DFT results

Formula	Space group	Case	Theory	Remark	Result
hexagonal tantalum(III) nitride (TaN)	P6₃/mmc, #194	-	PBE+rVV10L	doubtful	avg. Fermi velocity v_F 4.816 10⁵ m/s
HgZn2Sn	F-43m	at 2 GPa	DFT-PBEsol	-	avg. Fermi velocity v_F 11.60 10⁵ m/s
tetragonal TaMoN₂	P4/mmm, #123	-	DFT-PBEsol	doubtful	avg. Fermi velocity v_F 5.788 10⁵ m/s
ZnGeN2	P-6m2	on the lattice of ZnSiN2	r²SCAN+D3(BJ)	-	avg. Fermi velocity v_F 4.493 10⁵ m/s
Au2InSn	P4/mmm	-	DFT-PBE	-	avg. Fermi velocity v_F 10.73 10⁵ m/s
cubic CoCuAl	F-43m, #216	-	DFT-PBEsol	-	avg. Fermi velocity v_F 2.712 10⁵ m/s; spin polarization P close to the Fermi level -38.84 %
tetragonal CoNiSnSi	P4mm, #99	-	DFT-r2SCAN	-	avg. Fermi velocity v_F 3.545 10⁵ m/s
L12 Pt3Ag	Pm-3m	-	DFT-PBE	doubtful	avg. Fermi velocity v_F 3.806 10⁵ m/s